First-principles data

AM05 gives copper indium disulfide (#156) (remark: doubtful: it includes the strain energy of another functional's geometry) a ΔE (vs. I-42d phase) of 75.92 meV atom⁻¹.

PBEsol predicts that silver indium ditelluride (#115) has a ΔE (vs. I-42d phase) of 9.43 meV atom⁻¹.